{"formula": "perovskite-type SrTiO3 in which bismuth replaces 1 of the strontium atoms and scandium replaces 1 of the titanium atoms in 8 formula units", "case": "single SQS, relaxed to zero stress", "xc": "PBEsol", "remark": "not checked against measurements", "energy relative to 0.875 perovskite SrTiO3 + 0.125 perovskite BiScO3 [meV per formula unit]": 50.5}